Calculated properties

| Crystal | Space group | Theory | Calculated band gap [eV] |
|---|---|---|---|
| CoPb31Se32 | P4/mmm, #123 | r2SCAN+rVV10 | 0.38 |
| AgAsO2 | C2 | HSE06 | 3.73 |